Computed values

With rVV10, we obtain for the In<sub>2</sub>CS(11-20) surface (P3m1) (7.6 Å thick film) an electron affinity of 4.66 eV.
With r2SCAN+rVV10, we obtain for the KAlF<sub>4</sub>(100) surface (I-4m2) (11.0 Å thick film) an electron affinity of 1.93 eV.
Calculations on the Al<sub>2</sub>AsBi(11-20) surface (P3m1) (8.5 Å thick film) with DFT (PBEsol) yield an electron affinity of 3.80 eV.
Calculations on a freestanding sheet of Sb<sub>2</sub>S<sub>3</sub> (C2/m) (1L nanosheet) with HSE06@PBE yield an electron affinity of 4.57 eV.